Task: estimate the DFT-PBEsol result for a neutral Cl-site vacancy in OsRb₂F₂Cl₄ in C2/m (36-atom simulation cell, with respect to the elemental phases).
Answer: ΔE_f 2.9 eV

Q: What does MACE-MPA-0+D3(BJ) (machine-learned potential) give for a neutral In-on-Ga antisite defect (site 1 of 2) in GaIn₂Se₂S in P3m1 (36-atom simulation cell, with respect to the elemental phases)?
A: The ΔE_f is 0.1 eV.

Q: What does DFT (r2SCAN) give for a neutral Ga-on-Al antisite (site 3 of 3) in GaAl3N4 in Cc (32-atom cell, from the pure elements)?
A: The ΔE_f is 1.9 eV.

Task: estimate the vdW-DF2 result for a neutral N-site vacancy in In₅N₂PAs₂ in Imm2 (30-atom simulation cell, with respect to the elemental phases) (remark: doubtful: it includes the strain energy of another functional's geometry).
Answer: ΔE_f 0.5 eV

Q: What does r2SCAN+SOC give for a neutral C-site vacancy in SnAuZr₄C₂ in P-6m2 (32-atom simulation cell, with respect to the elemental phases) (remark: doubtful: it includes the strain energy of another functional's geometry)?
A: The ΔE_f is 2.9 eV.

Q: What does r2SCAN+SOC give for a neutral As-site vacancy in Sc₂AsSe in P4/mmm (32-atom simulation cell, with respect to the elemental phases) (remark: doubtful: it includes the strain energy of another functional's geometry)?
A: The ΔE_f is 3.8 eV.

Task: estimate the mBEEF result for a neutral Mn-site vacancy in HgMnSe₂ in P6₃/mmc (32-atom simulation cell, with respect to the elemental phases) (remark: doubtful: it includes the strain energy of another functional's geometry).
Answer: ΔE_f 3.9 eV

Q: What does hybrid DFT (HSE06) give for a neutral Zr-site vacancy in BiZr in P2₁3 (supercell of 32 atoms, under zirconium-rich conditions) (remark: doubtful: it includes the strain energy of another functional's geometry)?
A: The ΔE_f is 2.2 eV.

Q: What does DFT-PBEsol give for a neutral Co-site vacancy in Heusler GaMnCo₂ (32-atom simulation cell, with respect to the elemental phases)?
A: The ΔE_f is 1.3 eV.

Q: What does BLYP give for a neutral Sn-site vacancy in Bi₅Sn₂Ba₄ in P-1 (33-atom simulation cell, with respect to the elemental phases) (remark: doubtful: it includes the strain energy of another functional's geometry)?
A: The ΔE_f is -0.5 eV.

Task: estimate the MS-B86bl result for a neutral Ir-site vacancy in Ir₂FeMg in P4/mmm (32-atom simulation cell, with respect to the elemental phases) (remark: doubtful: it includes the strain energy of another functional's geometry).
Answer: ΔE_f 1.9 eV

Task: estimate the DFT-PBEsol result for a neutral Au-site vacancy (site 3 of 3) in Au₅Ta in P4/mmm (supercell of 24 atoms, under gold-rich conditions).
Answer: ΔE_f 1.9 eV